Calculated properties

When the band of the symmetric C-H stretch of CH3 bonded to N (6 modes per cell) at the reacting site after the step O-H* + Mo(NMe2)4 → O-Mo(NMe2)3* + HNMe2 on Q³ α-cristobalite SiO2(101) surface (4.9 SiOH nm⁻²) (in-plane cell area of 1.6 nm²) is calculated with r²SCAN+rVV10 (remark: such values missed their lab check in r2SCAN+rVV10; the product may have lower forms), the harmonic wavenumber (intensity-weighted mean) is 2958 cm-1, the anharmonic wavenumber (Morse estimate) is 2822 cm-1 and the harmonic wavenumber with D in place of H is 2124 cm-1.
When a Ga atom (bonded to 1 H at 1.86 Å and 4 N at 1.97 to 2.02 Å; bonded to the added H; 5.8 Å into the Al0.25Ga0.75N from the interface at the metal face (0001) of Al0.25Ga0.75N) at interstitial H (charge -1; 5.1 Å into the Al0.25Ga0.75N from the interface at the metal face (0001) of Al0.25Ga0.75N) in a stack of Si3N4 on polar Al0.25Ga0.75N surfaces is calculated with r²SCAN ΔSCF on HSE06 geometries (remark: atoms' shifts narrowly missed their lab check; one small model of the interface), the core-level Ga 2p binding-energy shift (relative to the mean line inside the Al0.25Ga0.75N without the defect) is -0.71 eV.
When Sn(NMe2)4 adsorbed on fluorinated bixbyite In2O3(111), with 3.4 bridging F per nm² (undissociated, 0.56 molecules/nm²) is calculated with RPBE-D3//r²SCAN+rVV10 (remark: not checked against measurements; a bond of the surface opens), the adsorption energy (negative if bound) is -2.10 eV.
When the reaction O(surface) + Cl2(g) → 2 Cl(surface) + 1/2 O2(g) on initially pristine α-Al2O3(1-102) after substitution of 2 Cl for each of 4.1 O atoms per nm² (surface area of 1.22 nm² per cell) is calculated with r²SCAN+rVV10 (remark: not checked against measurements; a rebuilt layer, which a real surface needn't reach), the mean reaction energy (from zero up to this coverage) is -0.61 eV.
We ran r²SCAN+rVV10 on Pt(111) slab with 3% in-plane biaxial tensile strain (remark: the slab's magnetism may be an artefact) and found that its work function is 5.69 eV.
When one Cd atom on free-standing monolayer 1T-PtSe2 with one Pt vacancy (where it lands from below) is calculated with r²SCAN+rVV10 (remark: this method missed its lab check), the height above the sheet's mid-plane is -1.60 Å.
We ran r²SCAN+rVV10 + harmonic transition-state theory on rescaled rev-vdW-DF2 geometries and vibrations on outward N diffusion at the (111) surface of ferromagnetic Ni (2.1 N atoms/nm², from the lowest-energy site at a depth of 2.15–4.3 Å to the lowest-energy site within 2.15 Å below the surface) (remark: the same calculation in rev-vdW-DF2 missed its lab check) and found that its log10 of the rate constant in s⁻¹ (200 °C) is -5.6, its log10 of the rate constant in s⁻¹ (300 °C) is -2.3 and its log10 of the rate constant in s⁻¹ (400 °C) is -0.1.
When the reaction N-AlEt2* + NH3 + NH3 → N-AlEt(NH2)* + C2H6 + NH3 (co-reactant's ligand exchange; following N-H* + AlEt3 → N-AlEt2* + C2H6; the grafted Al is bonded to one N and two NH2 of the surface) on β-Si3N4(0001) with NH2 at 6.0 × 10¹⁴ cm⁻² and NH at 6.0 × 10¹⁴ cm⁻² (in-plane supercell area of 1.50 nm²) is calculated with r²SCAN+rVV10 (remark: charges from the smooth valence density), the Bader charge of the reacting Al atom at the transition state is 2.36 e and the Bader charge of the reacting C atom at the transition state is -0.51 e.
When As on O's site in monoclinic HfO2 [P21/c] (threefold O site, charge +1, As relaxed off the site, like an interstitial beside a vacancy, no free-carrier scattering, averaged over directions) is calculated with r²SCAN + T-matrix and Boltzmann transport (remark: this method missed its lab check on dopants that give free carriers; the defect's scattering is probably a little low; the host's anharmonic force constants fit less well than usual), the threshold defect concentration (lowering the lattice thermal conductivity at 300 K by 10%) is 2.2e+19 cm⁻³ and the threshold defect concentration (lowering the lattice thermal conductivity at 300 K by 50%) is 3.5e+20 cm⁻³.
When NH3 adsorbed on the (010) surface of ScSi with mixed Sc/Si termination (lattice parameters c < a < b) is calculated with RPBE//rev-vdW-DF2 (remark: the same calculation in rev-vdW-DF2 missed its lab check), the adsorption energy (negative if bound) is -0.64 eV.
We ran rev-vdW-DF2 on substitutional Ir at a top-layer Si site of the Si-terminated NbSi2(10-12) surface (Ir displaced from the lattice site after relaxation) and found that its height of Ir above the clean surface's top atoms is 0.07 Å, its displacement of Ir from the lattice site is 1.42 Å, its distance from Ir to the nearest Si is 2.29 Å, its distance from Ir to the nearest Nb is 2.60 Å, its Bader charge of Ir is -1.49 e and its largest displacement of a host atom is 0.42 Å.
When the reaction WCl* → W* + Cl* on Si-terminated tetragonal WSi2(112) precovered with 14.5 O per nm² (1.24 nm² cell) is calculated with harmonic transition-state theory on optB88-vdW//rev-vdW-DF2 (remark: the same calculation in rev-vdW-DF2 missed its lab check on clean surfaces' barriers; the surface itself rearranges; the layer rearranges into a higher form than its reference, and a lower one may exist; the layer has a lower arrangement that the search missed; the barrier may be too high, as the path starts above the reactants' lowest state; may include a further rebuilding of the surface; no saddle, and the path may rise further), the log10 of the forward rate constant in s⁻¹ (200 °C) is 1.9, the log10 of the forward rate constant in s⁻¹ (300 °C) is 3.7 and the log10 of the forward rate constant in s⁻¹ (400 °C) is 5.0.
We ran DFT-r2SCAN on titanium at the coincidence-lattice interface between the (111) face of Ir and the (001) face of TiN (one impurity atom per 1.02 nm², near-coincidence match of 16:11 surface cells, in-plane rotation 4.3°, misfit accommodated by straining TiN 3.6% and 0.3%) (remark: not checked against measurements; an idealized interface, with no sites tried inside the TiN) and found that its free-surface segregation energy from a substitutional site in bulk Ir (negative if bound) (solute on the TiN fracture surface) is 4.80 eV.
When a single nickel adatom on copper (110) subjected to 1.5% in-plane biaxial compression is calculated with DFT-PBEsol (remark: the same calculation in r2SCAN+rVV10 missed its lab check on metal adatoms), the adsorption energy from the free atom (negative if bound) is -4.481 eV.
We ran RPBE//rev-vdW-DF2 on SiF4* → SiF3* + F* (MnP-type RhSi(011), b < a < c, Si-terminated, precovered with 15.2 Si nm⁻²) (in-plane cell area 1.58 nm²) (remark: the reactant is unbound in this method, so this means little) and found that its activation barrier from the adsorbed reactant is 1.00 eV.
We ran DFT-r2SCAN on the Al_Ga-N_i complex in wurtzite GaN [P6_3mc, hexagonal] (charge +3, C3v symmetry, local vibrational mode: the 5th highest of 6, in a phonon gap) (remark: its lab check passed, but had no case like this) and found that its harmonic wavenumber is 429 cm-1, its harmonic wavenumber (¹⁵N in place of ¹⁴N at the defect's N) is 428 cm-1 and its harmonic wavenumber (¹⁵N in place of ¹⁴N at an N 2.18 Å from the defect's Al) is 421 cm-1.
We ran rev-vdW-DF2 on the reaction SiHCl3* → SiCl3* + H* on Si-terminated C54-TiSi2(111) precovered with 10.3 Cl per nm² (1.36 nm² cell) (remark: this method missed its lab check on clean surfaces' barriers; the layer has a lower arrangement that the search missed; the barrier may be too high, as the path starts above the reactants' lowest state; the surface itself rearranges; counts from the reactant's rearranged layer; the top may be too high, as its layer is in a higher form than the reactant's; may include a further rebuilding of the surface; a lower path, on which other bonds change too, may exist) and found that its energy of the transition state relative to the gas-phase reactant is 1.63 eV.
We ran r²SCAN+rVV10 on the reaction Si-O + H2 → Si-H + H-O of one molecule with one Si-O bond in amorphous Si4O5N2 (at one 1.63 Å bond picked as typical, with the attacked Si bonded to 2 O and 2 N, and the leaving O to 2 Si at an angle of 152° to the bond, in the product) (remark: a learned potential made the glass) and found that its distance from the attacked Si to the leaving O is 3.07 Å, its distance from the attacked Si to the molecule's attacking H is 1.44 Å, its distance from the molecule's attacking H to the transferred H is 2.27 Å and its distance from the leaving O to the transferred H is 0.97 Å.
When Mg on Ga's site next to interstitial H in zinc-blende GaP [F-43m] (charge 0, atom: P with 1 H at 1.41 Å and 3 Ga at 2.37 to 2.38 Å, 1.4 Å from the defect) is calculated with r²SCAN ΔSCF (remark: such values missed their lab check, which had only other elements; one k-point can split like atoms by about 0.3 eV), the core-level P 2p binding-energy shift (relative to the perfect crystal) is 0.81 eV, the initial-state part of the P 2p shift (relative to the perfect crystal) is 0.59 eV and the final-state (screening) part of the P 2p shift (relative to the perfect crystal) is 0.22 eV.
We ran PBEsol on HSE06 geometries on Cr_Hf in ordered Hf0.5Zr0.5O2 [Pc, monoclinic] (polar orthorhombic phase, Hf and Zr in alternate (001) planes, charge -1, spin 3/2, about C1 symmetry, nucleus: O with 1 Cr at 1.94 Å and 2 Zr at 2.02 to 2.17 Å, 1.94 Å from the atom with the most spin) and found that its isotropic ¹⁷O hyperfine coupling a is 1.88 MHz, its axial ¹⁷O hyperfine coupling b (A∥ = a + 2b) is 2.04 MHz, its quadrupole coupling eQVzz/h of ¹⁷O is -2.69 MHz and its net spin on the atom (in its Voronoi cell) is 0.026 electrons.
We ran HISS on an O vacancy near the interface of nitrided SiO2 on 4H-SiC(11-20) (0.6 Å into the amorphous SiO2 from interface 1, at a site bonded to 2 Si, Fermi level at the VBM of 4H-SiC, against O2 molecules) (remark: one site in one model; not checked against measurements) and found that its formation energy (charge +2) is 5.21 eV, its formation energy (charge +1) is 5.81 eV, its formation energy (charge 0) is 6.23 eV and its formation energy (charge -1) is 11.43 eV.
When anatase-type TiO2 doped with 1 Ti-site B and 1 O-site F per 16 formula units (most favorable arrangement found, P1 symmetry, no external stress) is calculated with DFT-PBEsol (remark: not checked against measurements), the lowest zone-center optical phonon (48-atom cell, no LO-TO splitting) is 70 cm-1 and the highest zone-center optical phonon (48-atom cell, no LO-TO splitting) is 1277 cm-1.
We ran RPBE on r²SCAN geometries on Y impurity in trigonal NNb2 [P-31m, trigonal] (element-rich limits at μ_i = μ_i(pure element) or where a vacancy formation energy reaches zero, other compounds neglected) (remark: the same calculation in r2SCAN missed its lab check) and found that its equilibrium activation energy of diffusion by Nb vacancies, from its most stable site (Nb-rich) is 5.77 eV and its equilibrium activation energy of diffusion by Nb vacancies, from its most stable site (N-rich) is 4.55 eV.
When the reaction Zr(CH3O)* → Zr* + CH3O* on Al-terminated D023-ZrAl3(110) is calculated with RPBE//rev-vdW-DF2 (remark: this method puts whole depositions too far uphill), the reaction energy (each species adsorbed separately) is 0.72 eV.
When interstitial F at the IrAl(110)/O-terminated α-quartz SiO2(0001) interface (most stable solute position, Γ = 1/1.27 atoms/nm², 10:6 interface supercell, twisted by 0°, SiO2 lattice strained 1.4% and -0.6%) is calculated with DFT-r2SCAN (remark: an idealized interface, with no sites tried inside the SiO2; the partner has distorted; the host has moments that may be an artifact), the shortest F-Al distance from the solute is 1.78 Å, the Bader charge of the F solute is -0.96 e and the Voronoi volume of the F solute is 15.3 Å³.
When wurtzite GaN alloyed with Ca and Ge at 12.5% and 12.5% of the cation sites, respectively (zero pressure, one Ga36Ca6Ge6N48 SQS) is calculated with DFT-HSE06 (remark: not checked against measurements), the electromechanical coupling kt² is 2.3 %.
We ran PBEsol on HSE06 geometries on an O vacancy (charge 0; 3.4 Å into the amorphous SiO2 from the interface; nearest its centre are Si at 1.3 Å, Si at 1.4 Å and O at 2.5 Å) in a stack of monoclinic HfO2(001) on amorphous SiO2 (remark: atoms' shifts narrowly missed their lab check; one small model of the interface) and found that its initial-state Si 2p binding-energy shift caused by the defect (one atom 1.3 Å from the defect's centre) is 0.00 eV, its initial-state Si 2p binding-energy shift caused by the defect (one atom 1.4 Å from the defect's centre) is -0.05 eV, its initial-state O 1s binding-energy shift caused by the defect (mean over 4 atoms 2.5 Å from the defect's centre, the lower in value of 2 sorts there) is 0.02 eV, its initial-state O 1s binding-energy shift caused by the defect (one atom 2.5 Å from the defect's centre, the higher in value of 2 sorts there) is 0.06 eV, its initial-state O 1s binding-energy shift caused by the defect (one atom 2.6 Å from the defect's centre) is -0.02 eV and its initial-state O 1s binding-energy shift caused by the defect (one atom 3.3 Å from the defect's centre) is -0.09 eV.
When a surface Mo atom (bonded to 2 O and 10 Mo, and to Cl of the adsorbate; 1.1 Å below the adsorbate-free surface's top heavy atom) beside intact adsorbed HfCp2Cl2 on Mo(110) with one threefold-site O atom per two top-layer Mo atoms (2×1 periodicity) (adsorption density 0.89 nm⁻²) is calculated with r²SCAN+rVV10, the shortest bond length Mo-O is 2.03 Å, the longest bond length Mo-O is 2.12 Å, the shortest bond length Mo-Mo is 2.60 Å, the longest bond length Mo-Mo is 3.28 Å and the bond length Mo-Cl (to the adsorbate) is 2.72 Å.
We ran DFT-r2SCAN on interstitial H near the interface of SiO2 on Si0.5Ge0.5(001) strained to Si (distance to interface 2 = 0.4 Å, in a-SiO2, CN(Si) = 1 at q = +1, CN(Si) = 1 at q = -1) (remark: one site in one model; one charge is only metastable; includes a wider rearrangement of the stack; its rebonding leaves an atom further out short of a bond; its depth differs with its charge; the same calculation in HSE06 missed its lab check) and found that its transition level above valence band of Si0.5Ge0.5 (+1/0) is -0.04 eV.
We ran r²SCAN+rVV10 on the reaction Si-Si + CH3OH → Si-OCH3 + H-Si of one molecule with one Si-Si bond in hydrogenated amorphous silicon carbide (a-SiC:H, 42 at.% H, Si40C44H60 cell) (scissile homonuclear Si–Si bond of 2.39 Å, picked for low TS energy, attacked Si bound to 2 C and 2 Si, leaving Si bound to 1 H, 2 C and 1 Si at angles of 98°, 116° and 116° to the bond) (remark: barely checked against measurements; the glass is a bond-switching model; probably about 0.2 eV too low, to judge by coupled cluster on molecules) and found that its transition-state energy (relative to the free gas and the empty glass) is 1.69 eV and its activation barrier (from the molecule's lowest state beside the bond) is 1.53 eV.
We ran HSE06 on r²SCAN geometries on an O atom (bonded to 2 In, 1 Ga and 1 Zn; 3.09 Å from the defect) at an O vacancy (charge 0; the missing O was bonded to 1 In, 2 Ga and 1 Zn; nearest metals Ga at 1.5 Å, Zn at 1.8 Å, In at 2.3 Å, Ga at 2.8 Å and Zn at 3.1 Å) in amorphous InGaZnO_x (In/Ga/Zn molar ratio 1/4/1) (remark: such values missed their lab check; a learned potential made the glass) and found that its quadrupole coupling C_Q of ¹⁷O is 1.27 MHz.
When Co_Zn in cubic ordered Mg0.25Zn0.75Se [P-43m, cubic] (ordered phase of the alloy) is calculated with DFT-r2SCAN, the Bader charge of the Co atom (defect charge +1) is 0.91 e, the Bader charge of the Co atom (defect charge 0) is 0.85 e and the Bader charge of the Co atom (defect charge -1) is 0.54 e.